Calculated properties

Ga/Gd co-doped zinc-blende AlN (12.5% Ga and 12.5% Gd, as fractions of cation sites), stress-free, one quasi-random Al36Ga6Gd6N48 cell by r2SCAN+rVV10 → cell volume normalised by the number of cation sites 22.72 Å^3
polar o-ZrO2 co-doped on the cation sublattice with Ba (3.12%) and Ta (6.25%), stress-free, one quasi-random Zr29Ta2BaO64 cell, uniform polarization reversal with oxygen crossing the cation planes, through Pbcm by r2SCAN+rVV10 → volume per cation at the transition state 33.56 Å^3, theoretical bandgap (at the transition state) 3.9 eV